formula & space group & functional & remark & formation energy per atom [eV per atom] \\
\hline
trigonal VNb2Pt2S10 & #164 & SCAN+rVV10 & doubtful: it includes the strain energy of another functional's geometry & -0.91 \\